tetragonal CeMn2Si2 in I4/mmm, tetragonal by r²SCAN -> volume 17.8 Å³ per atom
orthorhombic MgNiSnO4 in Imma, orthorhombic by r²SCAN -> volume 11.4 Å³ per atom
monoclinic CoTeO4 in P21/c, monoclinic by r²SCAN -> volume 11.1 Å³ per atom
hexagonal Cu3In in P63/mmc, hexagonal by r²SCAN -> volume 13.8 Å³ per atom